DFT results

Calculations on P on As's site in zinc-blende AlAs (space group F-43m) (neutral, 1e20 defects/cm³) with PBEsol (partly with r2SCAN force constants) + T-matrix and Boltzmann transport (remark: the same calculation in r2SCAN missed its lab check) yield a lattice thermal conductivity at 300 K (free paths limited by boundaries to 20 nm) of 7.10 W/(m K), a lattice thermal conductivity at 300 K (free paths limited by boundaries to 100 nm) of 16.2 W/(m K) and a lattice thermal conductivity at 300 K (free paths limited by boundaries to 1000 nm) of 33.4 W/(m K).
Calculations on a Ni<sub>i</sub> center in BN (space group No. 216) (1 × 10^20 defects per cm^3, each with charge +2 and 2 unpaired electrons, no phonon scattering by free carriers) with r2SCAN + T-matrix and Boltzmann transport (remark: this method missed its lab check on dopants that give free carriers; the defect's scattering is probably a little low; leaves out scattering by the defect's spin or reorientation; rough, as a distortion around the defect is nearly unstable) yield a lattice thermal conductivity at 300 K (with only the defect's force-constant change, as if it had no mass) of 282 W/(m K).
Calculations on Be on C's site in 3C-SiC (space group F-43m) (charge +4, Be relaxed off the site, like an interstitial beside a vacancy, no free-carrier scattering, 1e20 defects/cm³) with PBEsol (partly with r2SCAN force constants) + T-matrix and Boltzmann transport (remark: the same calculation in r2SCAN missed its lab check on dopants that give free carriers; the defect's scattering is probably a little low; may not be converged in the phonon mesh; from a small supercell, whose images affect the defect strongly) yield a lattice thermal conductivity at 300 K (free paths limited by boundaries to 20 nm) of 26.6 W/(m K), a lattice thermal conductivity at 300 K (free paths limited by boundaries to 100 nm) of 53.7 W/(m K) and a lattice thermal conductivity at 300 K (free paths limited by boundaries to 1000 nm) of 93.1 W/(m K).
Calculations on a C<sub>N</sub> center in beta-Si<sub>3</sub>N<sub>4</sub> (N site at Wyckoff 2c (3-fold axis), q = -1, without phonon–carrier scattering, orientational average) with PBEsol (partly with r2SCAN force constants) + T-matrix and Boltzmann transport (remark: the same calculation in r2SCAN missed its lab check on dopants that give free carriers; the defect's scattering is probably a little low; the change in the bonds probably reaches beyond the atoms calculated; this method makes the pure crystal's conductivity far too high) yield a lattice thermal conductivity at 300 K (1e17 defects/cm³) of 163 W/(m K), a lattice thermal conductivity at 300 K (1e18 defects/cm³) of 163 W/(m K), a lattice thermal conductivity at 300 K (1e19 defects/cm³) of 160 W/(m K), a lattice thermal conductivity at 300 K (1e20 defects/cm³) of 142 W/(m K) and a lattice thermal conductivity at 300 K (1e21 defects/cm³) of 86.1 W/(m K).
With r2SCAN + T-matrix and Boltzmann transport, we obtain for Ge on Ga's site in α-Ga2O3 (space group R-3c) (charge +1, no free-carrier scattering, 1e20 defects/cm³, averaged over directions) (remark: this method missed its lab check on dopants that give free carriers) a lattice thermal conductivity at 300 K (with only the defect's mass change) of 16.3 W/(m K).
Calculations on Sc on Al's site in α-Al2O3 (space group R-3c) (neutral, 1e20 defects/cm³) with PBEsol (partly with r2SCAN force constants) + T-matrix and Boltzmann transport (remark: the same calculation in r2SCAN missed its lab check) yield a lattice thermal conductivity at 300 K (perpendicular to c) of 32.2 W/(m K) and a lattice thermal conductivity at 300 K (along c) of 31.9 W/(m K).
Calculations on S on O's site in rutile GeO2 (space group P42/mnm) (neutral, 1e20 defects/cm³, averaged over directions) with HSE06 (partly with r2SCAN force constants) + T-matrix and Boltzmann transport (remark: the same calculation in r2SCAN missed its lab check) yield a lattice thermal conductivity at 300 K (free paths limited by boundaries to 20 nm) of 13.4 W/(m K), a lattice thermal conductivity at 300 K (free paths limited by boundaries to 100 nm) of 22.6 W/(m K) and a lattice thermal conductivity at 300 K (free paths limited by boundaries to 1000 nm) of 33.2 W/(m K).
With PBEsol (partly with r2SCAN force constants) + T-matrix and Boltzmann transport, we obtain for a Nb<sub>In</sub> center in cubic InP (space group No. 216) (q = +2, defect density 1×10²⁰ cm⁻³, without phonon-carrier scattering) (remark: the same calculation in r2SCAN missed its lab check on dopants that give free carriers; from a small supercell, whose images affect the defect strongly) a lattice thermal conductivity at 300 K (with only the defect's mass change) of 45.6 W/(m K).
Calculations on a F<sub>C</sub> center in C (space group No. 227) (defect charge +2, spin moment 1 μ<sub>B</sub>, 1×10²⁰ defects per cm³, phonon-electron scattering not included) with r2SCAN + T-matrix and Boltzmann transport (remark: this method missed its lab check on dopants that give free carriers; leaves out scattering by the defect's spin or reorientation) yield a lattice thermal conductivity at 300 K (free paths limited by boundaries to 20 nm) of 61.1 W/(m K), a lattice thermal conductivity at 300 K (free paths limited by boundaries to 100 nm) of 159 W/(m K) and a lattice thermal conductivity at 300 K (free paths limited by boundaries to 1000 nm) of 309 W/(m K).
With PBEsol (partly with r2SCAN force constants) + T-matrix and Boltzmann transport, we obtain for an O<sub>P</sub> center in zinc-blende BP (q = +1, defect density 1×10²⁰ cm⁻³, without phonon-carrier scattering) (remark: the same calculation in r2SCAN missed its lab check on dopants that give free carriers) a lattice thermal conductivity at 300 K (with only the defect's mass change) of 404 W/(m K) and a lattice thermal conductivity at 300 K (with only the defect's force-constant change) of 196 W/(m K).
With r2SCAN + T-matrix and Boltzmann transport, we obtain for As on Ga's site in ZnInGaO4 (space group R3m) (ordered model, neutral, 1e20 defects/cm³) (remark: this method missed its lab check; the real, disordered material conducts heat much less well; rough, as an atom is too loosely held to be harmonic) a lattice thermal conductivity at 300 K (perpendicular to c) of 17.9 W/(m K) and a lattice thermal conductivity at 300 K (along c) of 14.6 W/(m K).
Calculations on N on O's site in rutile SnO2 (space group P42/mnm) (neutral, 1 unpaired electron, 1e20 defects/cm³) with PBEsol (partly with r2SCAN force constants) + T-matrix and Boltzmann transport (remark: the same calculation in r2SCAN missed its lab check; leaves out scattering by the defect's spin or reorientation) yield a lattice thermal conductivity at 300 K (perpendicular to c) of 31.7 W/(m K) and a lattice thermal conductivity at 300 K (along c) of 46.8 W/(m K).
With HSE06 (partly with r2SCAN force constants) + T-matrix and Boltzmann transport, we obtain for a Ge<sub>Be</sub> center in bromellite (BeO) (q = +2, defect density 1×10²⁰ cm⁻³, without phonon-carrier scattering) (remark: the same calculation in r2SCAN missed its lab check on dopants that give free carriers; the defect's scattering is probably a little low) a lattice thermal conductivity at 300 K (perpendicular to c) of 158 W/(m K) and a lattice thermal conductivity at 300 K (along c) of 156 W/(m K).
With r2SCAN + T-matrix and Boltzmann transport, we obtain for a Cu<sub>i</sub> center in rock-salt MgO (q = +1, defect density 1×10²⁰ cm⁻³, without phonon-carrier scattering) (remark: this method missed its lab check on dopants that give free carriers; the defect's scattering is probably a little low; may not be converged in the phonon mesh; rough, as an atom is too loosely held to be harmonic) a lattice thermal conductivity at 300 K (free paths limited by boundaries to 20 nm) of 14.5 W/(m K), a lattice thermal conductivity at 300 K (free paths limited by boundaries to 100 nm) of 21.3 W/(m K) and a lattice thermal conductivity at 300 K (free paths limited by boundaries to 1000 nm) of 27.3 W/(m K).
With r2SCAN + T-matrix and Boltzmann transport, we obtain for H on N's site in wurtzite AlN (space group P63mc) (charge +2, no free-carrier scattering, 1e20 defects/cm³, averaged over directions) (remark: this method missed its lab check on dopants that give free carriers; the defect's scattering is probably a little low) a lattice thermal conductivity at 300 K (free paths limited by boundaries to 20 nm) of 27.2 W/(m K), a lattice thermal conductivity at 300 K (free paths limited by boundaries to 100 nm) of 54.4 W/(m K) and a lattice thermal conductivity at 300 K (free paths limited by boundaries to 1000 nm) of 95.3 W/(m K).
Calculations on a Ge<sub>Ga</sub> center in cubic GaP (q = +1, without phonon-carrier scattering) with HSE06 (partly with r2SCAN force constants) + T-matrix and Boltzmann transport (remark: the same calculation in r2SCAN missed its lab check on dopants that give free carriers; the defect's scattering is probably a little low) yield a lattice thermal conductivity at 300 K (1e17 defects/cm³) of 114 W/(m K), a lattice thermal conductivity at 300 K (1e18 defects/cm³) of 114 W/(m K), a lattice thermal conductivity at 300 K (1e19 defects/cm³) of 113 W/(m K), a lattice thermal conductivity at 300 K (1e20 defects/cm³) of 104 W/(m K) and a lattice thermal conductivity at 300 K (1e21 defects/cm³) of 70.4 W/(m K).
With PBEsol (partly with r2SCAN force constants) + T-matrix and Boltzmann transport, we obtain for Cr on Si's site in diamond cubic Si (space group Fd-3m) (neutral, 2 unpaired electrons) (remark: the same calculation in r2SCAN missed its lab check; leaves out scattering by the defect's spin or reorientation; from a small supercell, whose images affect the defect strongly) a lattice thermal conductivity at 300 K (1e17 defects/cm³) of 131 W/(m K), a lattice thermal conductivity at 300 K (1e18 defects/cm³) of 128 W/(m K), a lattice thermal conductivity at 300 K (1e19 defects/cm³) of 111 W/(m K), a lattice thermal conductivity at 300 K (1e20 defects/cm³) of 69.5 W/(m K) and a lattice thermal conductivity at 300 K (1e21 defects/cm³) of 28.2 W/(m K).
With HSE06 (partly with r2SCAN force constants) + T-matrix and Boltzmann transport, we obtain for a Sb<sub>Ge</sub> center in diamond-cubic Ge (q = +1, without phonon-carrier scattering) (remark: the same calculation in r2SCAN missed its lab check on dopants that give free carriers) a lattice thermal conductivity at 300 K (1e17 defects/cm³) of 66.5 W/(m K), a lattice thermal conductivity at 300 K (1e18 defects/cm³) of 66.3 W/(m K), a lattice thermal conductivity at 300 K (1e19 defects/cm³) of 64.6 W/(m K), a lattice thermal conductivity at 300 K (1e20 defects/cm³) of 54.6 W/(m K) and a lattice thermal conductivity at 300 K (1e21 defects/cm³) of 32.5 W/(m K).
Calculations on a F<sub>As</sub> center in cubic BAs (space group No. 216) (q = +1, S = 1/2, F relaxed off-site, no electron-phonon scattering) with HSE06 (partly with r2SCAN force constants) + T-matrix and Boltzmann transport (remark: the same calculation in r2SCAN missed its lab check on dopants that give free carriers; leaves out scattering by the defect's spin or reorientation; rough, as it's largely extrapolated to long waves; from a small supercell, whose images affect the defect strongly) yield a lattice thermal conductivity at 300 K (1e21 defects/cm³) of 29.6 W/(m K).